* the gas-phase reaction ZnMe(dmp) → ZnMe + dmp, dmp: 3-dimethylaminopropyl: r2SCAN-D4//PBE0-D3(BJ) (remark: not checked against measurements) bond dissociation energy at 298 K (as an enthalpy) 303.2 kJ/mol
* gas-phase reaction MoOF4 + SiF(OH)(OSiH3)2 → MoO(OSiF(OSiH3)2)F3 + HF, second reactant: a molecular model of a silanol beside a fluoride; surface modeled: silica: ωB97X-D3(BJ) (remark: the new group bends back onto the metal, which a surface may not allow) distance between the newly bonded Mo and O atoms in the first product 1.85 Å, MBO(Mo–O) for the new bond in the first product 0.95, Hirshfeld charge of Mo in the first product 1.07 e
* GeCl4 + AlI3 → GeCl3I + AlClI2 (gas-phase ligand exchange): ωB97M-V//ωB97X-D3(BJ) (remark: not checked against measurements) H(products) − H(reactants) at 298 K -18.4 kJ/mol, free enthalpy of reaction ΔrG at 100 °C and 1 bar -27.0 kJ/mol, free enthalpy of reaction ΔrG at 200 °C and 1 bar -29.3 kJ/mol, free enthalpy of reaction ΔrG at 300 °C and 1 bar -31.6 kJ/mol, free enthalpy of reaction ΔrG at 400 °C and 1 bar -34.0 kJ/mol
* LaNi2B2C (I4/mmm), r2SCAN structure: PBEsol + Boltzmann transport with a constant mean free path (remark: the same calculation in r2SCAN missed its lab check; a component's sign depends on the scattering that is assumed) ordinary RH at 295 K (H ∥ a, low-field limit, negative if electron-like) -1.25 ×10⁻¹⁰ m³/C, ordinary Hall coefficient R0 in the low-field limit (T = 295 K, H ∥ c, negative for electrons) 0.002 ×10⁻¹⁰ m³/C, direction-averaged ordinary low-field Hall coefficient RH at 295 K (negative for electrons) -0.832 ×10⁻¹⁰ m³/C
* pristine Ru(0001), reaction HfCp(NMe2)3 → Hf(C5H5)(NMe2)2* + NMe2* (HfCp(NMe2)3 = (cyclopentadienyl)tris(dimethylamido)hafnium) at a full inhibitor layer of pyridine (bound by pyridine → pyridine*; 2.5 per nm²), 1.57 nm² supercell: r2SCAN+rVV10 (remark: not checked against measurements; the inhibitors move aside, over an unknown barrier) TS energy relative to separated reactants 0.85 eV, activation barrier from the adsorbed state 1.86 eV, change in transition-state energy on inhibition, inhibited minus uninhibited, most favourable site on each surface 3.34 eV, energy of the adsorbed products relative to the separated reactants -0.12 eV
* ordered Hf0.5Zr0.5O2 (Pc, No. 7), substitutional N impurity at the O site neighboring a substitutional Al impurity at the Hf site, ordered alloy, lowest-energy configuration for each charge state: HSE06 (remark: the pair may not be bound; not checked against measurements) change in charged-state formation energy at EF = VBM, q = -2, hydrostatic ΔV/V = -1.5% 7 meV, change in charged-state formation energy at EF = VBM, q = -2, hydrostatic ΔV/V = +1.5% -6 meV, formation enthalpy change of the defect in charge state -2 with -2% equibiaxial strain in the (001) plane, Fermi energy at the valence-band edge -134 meV, ΔE^f (q = -2, EF = Ev, σ ∥ [100], ε = -1%) -50 meV, ΔE^f (q = -2, EF = Ev, σ ∥ [100], ε = +1%) 35 meV
* amorphous InGaZnO4 with a low mass density of 5.24 g cm⁻³, In atom (neighbours O at 2.05, 2.10, 2.11, 2.13 and 2.14 Å; nearest metal In at 3.19 Å; 3.24 Å from the defect) at interstitial H (charge 0; as H on metal; nearest metals Zn at 1.8 Å, Ga at 3.1 Å, Zn at 3.2 Å, In at 3.2 Å and In at 3.3 Å): LAK on r2SCAN geometries (remark: a learned potential made the glass; the isotropic part lacks core polarization; this form is never the stable one in HSE06) ¹¹⁵In isotropic hyperfine coupling constant -43.5 MHz, ¹¹⁵In hyperfine interaction along the principal axis of weakest coupling -41.5 MHz, ¹¹⁵In hyperfine coupling tensor principal component (intermediate in magnitude) -42.9 MHz, largest-magnitude principal value of the ¹¹⁵In hyperfine tensor -46.2 MHz
* gaseous CaMe⁻, singlet, anion of: methylcalcium: ωB97X-D3(BJ) d(Ca–C) 2.421 Å